Calculated properties

Task: estimate the PBEsol result for BaGa4 (I4/mmm).
Answer: average DOS within approximately ±0.2 eV of the Fermi level 0.269 states/eV per atom

Q: What does PBEsol give for a (110) film of Ti2ZnGe3 (about 8 Å thick (on the ordered crystal's own axes), with Zr for the outermost Ti)?
A: The nearest-neighbor distance averaged over all atoms is 2.566 Å, the out-of-plane distance between the outermost atoms is 7.379 Å and the substituent–host NN distance in the slab is 2.593 Å.

Task: estimate the PET-OMat-S (machine-learned potential) result for MnCoCuNi (Pmmm).
Answer: ΔH$_{mix}$ relative to MnCo$_2$Ni (P4/mmm) and MnCu$_2$Ni (P4/mmm) 28.47 meV per atom

Q: What does optB88-vdW give for the neutral H$_{i}$ defect in TaNb$_2$ (Cmmm) (24-atom host supercell)?
A: The average DOS within approximately ±0.4 eV of the Fermi level is 1.272 states/eV per atom.